Within r2SCAN+rVV10, CO on bare tetragonal rutile GeO2(110) (intact molecule, surface coverage 0.93 nm^-2) is found to have a shortest interfacial C-Ge bond, adsorbate C to substrate Ge of 2.28 Å and a maximum adsorption-induced C–O bond length change of -0.008 Å.